When the etch step (*N)2(*NH)SiF + HCl(g) → (*N)(*NH)SiClF + *NH (HCl breaking the Si-N back bond (to *N)) on NH2/NH-terminated a-Si3N4 (4.3 NH2 nm⁻², 4.3 NH nm⁻²) (at the Si that starts bonded to F at 1.61, N at 1.70, N at 1.78 and N at 1.82 Å, whose 1.78 Å bond breaks, 1.16 nm² cell) is calculated with rev-vdW-DF2//r2SCAN+rVV10 (remark: r2SCAN+rVV10 missed its lab check on barriers; a higher saddle may lie on the way; its edge-sharing tetrahedra may be unusually reactive; one patch of a glass that a learned potential made; one site of one small amorphous model; the saddle covers only part of the step; the surface is metastable, as it has a lower form), the energy of the transition state with respect to the infinitely separated reactants is 0.35 eV and the reverse activation barrier is 1.03 eV.
When the reaction Si-O + HF → Si-F + H-O of one molecule with one Si-O bond in a-Na2Si2O5 (at one 1.57 Å bond picked for a low transition state, with the attacked Si bonded to 4 O, and the leaving O to 1 Si and 3 Na at angles of 94°, 99° and 127° to the bond) is calculated with rev-vdW-DF2 on r2SCAN+rVV10 geometries (remark: barely checked against measurements; a learned potential made the glass; other bonds change too; probably about 0.2 eV too low, to judge by coupled cluster on molecules; the search is unsure in glasses with a metal; the attacked bond doesn't fully break; a higher saddle may lie on the way), the energy of the transition state with respect to the separated reactants (free molecule and glass) is -0.67 eV.
We ran rev-vdW-DF2 on r2SCAN+rVV10 geometries on the reaction Si-O + H2 → Si-H + H-O of one molecule with one Si-O bond in amorphous SiOₓ with x = 1.75 (modelled as Si40O70) (at one 1.65 Å bond picked for a low transition state, with the attacked Si bonded to 3 O and 1 Si, and the leaving O to 2 Si at an angle of 135° to the bond) (remark: barely checked against measurements; the glass is a bond-switching model; probably about 0.2 eV too low, to judge by coupled cluster on molecules) and found that its energy of the transition state with respect to the separated reactants (free molecule and glass) is 1.87 eV and its activation energy relative to the molecule's lowest-energy state next to the bond is 1.98 eV.
When the reaction Se-Se + CH3OH → Se-OCH3 + H-Se of one molecule with one Se-Se bond in a-GeSe2 (at one 2.31 Å bond picked for a low product, with the attacked Se bonded to 1 Se and 1 Ge, and the leaving Se to 1 Se and 1 Ge at an angle of 108° to the bond) is calculated with rev-vdW-DF2 on r2SCAN+rVV10 geometries (remark: barely checked against measurements; a learned potential made the glass; probably about 0.2 eV too low, to judge by coupled cluster on molecules; the highest of 2 saddles), the energy of the transition state with respect to the separated reactants (free molecule and glass) is 1.63 eV and the activation energy relative to the molecule's lowest-energy state next to the bond is 2.10 eV.